First-principles data

With r²SCAN, we obtain for the neutral B interstitial in Hf1 N2 Sc1 (P6<sub>3</sub>/mmc, hexagonal) (32-atom host supercell) a maximum atomic displacement in the host lattice of 1.545 Å.
With PBEsol, we obtain for the As1 Cu1 Ga2 Se2(010) surface (Cmc2<sub>1</sub>, orthorhombic) (film thickness 3.4 Å) an electron affinity (EA) of 3.67 eV.
Calculations on Y3Pd4Ga4 (Immm) with PET-MAD-S 1.6 (machine-learned potential) yield an E<sub>f</sub> of -0.90 eV per atom.
Calculations on a Pt substitutional on Ir (6-fold site) in Ir3 Ni5 Si8 (Cm, monoclinic) (1 of 6 replaced) with r2SCAN-L (remark: doubtful: it includes the strain energy of another functional's geometry) yield an energy of substitution of 0.26 eV.
With HSEsol+SOC, we obtain for a (10-10) thin film of Au1 Ga1 (thickness ~10 Å, Pb replacing the outermost Ga atoms) a theoretical band gap of 0.00 eV.
Calculations on Pd1 S1 Sn1 (P2<sub>1</sub>3, cubic) with r²SCAN yield an a-axis lattice constant of 6.174 Å, a mass per unit volume of 7.258 g/cc, a mean NN distance of 2.514 Å and a smallest interatomic separation of 2.505 Å.
Calculations on Cl4 Cu1 Li3 (R3m, rhombohedral) with PBEsol yield a theoretical direct gap E<sub>g</sub>,dir of 1.801 eV.
Calculations on Ba1 La5 Sb6 (C2/m, monoclinic) with HSEsol yield a theoretical band gap of 0.00 eV.
Calculations on a Ta substitutional on Pt (site 1 of 2) in Pt3 S8 V1 (P-3m1, trigonal) (1 of 9 replaced) with vdW-DF-cx (remark: doubtful: it includes the strain energy of another functional's geometry) yield an energy of substitution of -1.05 eV.
With HISS, we obtain for a neutral Ag-site vacancy (site 6 of 7) in Ag7 Pt5 (Pm, monoclinic) (36-atom host supercell) a density of electronic states g(E) within roughly 0.4 eV on either side of the Fermi level of 0.312 states/eV per atom.
With MS2, we obtain for the (100) surface of CoGa3 (P42/mnm) (9.3 Å film) (remark: doubtful: it includes the strain energy of another functional's geometry) a γ<sub>surf</sub> of 1.84 J/m2.
Calculations on Ge1 Pt4 Sb3 Sr2 (P-4m2, tetragonal) with r²SCAN yield an a-axis lattice constant of 4.629 Å, a cell length c of 10.49 Å, a mass per unit volume of 10.30 g/cc, a mean NN distance of 2.814 Å and an average distance d<sub>avg</sub> from Sr to the 18 nearest atoms of 3.559 Å.
Calculations on a 2D sheet of H1 S2 Ta1 (R3m, rhombohedral) (1-layer) with r2SCAN+D3(BJ) yield a theoretical band gap of 2.86 eV.
Calculations on a neutral Mg self-interstitial in Cd2 Mg1 Te7 Zn4 (R3m, rhombohedral) (vs. pure elements, 42 atoms/cell) with HSE06 yield a ΔE<sub>f</sub> of 1.35 eV.
Calculations on Sn substituting for In in Ti6CoIn2 (P-62m) (1 in 6) with r²SCAN yield a density of electronic states g(E) within roughly 0.4 eV on either side of the Fermi level of 1.124 states/eV per atom.
Calculations on the Co1 Ni4 Sc5(110) surface (P4/mmm, tetragonal) (film thickness 8.8 Å) with HSE06 (remark: doubtful: it includes the strain energy of another functional's geometry) yield a γ<sub>surf</sub> of 1.53 J/m2.
With r2SCAN+rVV10, we obtain for the I6 Mn1 Rb2(111) surface (Fm-3m, cubic) (film thickness 6.4 Å) an ionization potential (IP) of 5.73 eV.
With AM05, we obtain for the Co4 Ni1 Pd1(110) surface (Amm2, orthorhombic) (film thickness 6.4 Å) a workfunction of 4.45 eV.
Calculations on the rutile-type WO<sub>2</sub>(101) surface (film thickness 9.4 Å) with r²SCAN yield a theoretical band gap of 0.00 eV.
Calculations on a Se substitutional on I in I1 In1 Te1 (C2/m, monoclinic) (1 of 12 replaced) with r2SCAN+rVV10 yield a total spin magnetic moment of the cell of 1 Bohr magnetons and a highest spin moment of any atom of 0.567 Bohr magnetons.
Calculations on a neutral S vacancy (site 10 of 10) in Hf2Zr2TiS10 (Cm) (30-atom cell, from the pure elements) with r2SCAN+D3(BJ) yield a ΔE<sub>f</sub> of 3.75 eV.
Calculations on a neutral C-site vacancy in C1 Si6 Sn1 (P1, triclinic) (32-atom host supercell) with LDA yield a theoretical HOMO-LUMO gap of 0.028 eV.
With HLE17, we obtain for the (100) surface of Hg3SSe2 (Cmc21) (12.8 Å film) a theoretical direct gap E<sub>g</sub>,dir of 1.021 eV.
With WC, we obtain for a neutral P-site vacancy (site 1 of 4) in O6 P2 Pb1 (P2<sub>1</sub>/c, monoclinic) (vs. pure elements, 72 atoms/cell) (remark: doubtful: it includes the strain energy of another functional's geometry) a ΔE<sub>f</sub> of 10.17 eV.